Computed values

| compound | symmetry | system | method | remark | net spin moment of the cell [μB] | largest spin moment on one atom [μB] |
|---|---|---|---|---|---|---|
| B-Nb2O5 | C2/c | neutral Nb vacancy, 28-atom cell | PW91 | - | 5 | 1.431 |
| α-Ge3N4 | - | neutral N-site vacancy (site 2 of 4), 28-atom cell | PBE+D3(BJ) | doubtful: the moment doesn't fit the electron count, so bands are partly filled on this k-mesh | 0.530 | 0.091 |
| MnZnSe2 | #160 | neutral Se-site vacancy (next to 3 Mn and 1 Zn), 28-atom cell | DFT (PBEsol) | not the ground state | 35 | 4.219 |
| CdMnTe2 | #8 | neutral Te self-interstitial, 32-atom cell | DFT (r2SCAN) | - | 0.000 | 4.316 |
| W3MoS8 | P-6m2 | Ta substituting for W (site 1 of 2), 16.7% Ta | PBE+D3(BJ) | doubtful | 0.167 | 0.097 |
| Zr3GeO8 | #121 | Ta incorporated on the Zr sublattice (4-fold site), 1 in 6 | DFT (PBEsol) | - | 0.974 | 0.470 |
| Hf2ZrTiO8 | #6 | Cl incorporated on the O sublattice (site 1 of 8), 1 in 16 | DFT (PBE) | - | 0.997 | 0.130 |
| willemite-II Si3N4 | - | O incorporated on the N sublattice, 1 in 16 | DFT (PBE) | doubtful | 0.340 | 0.019 |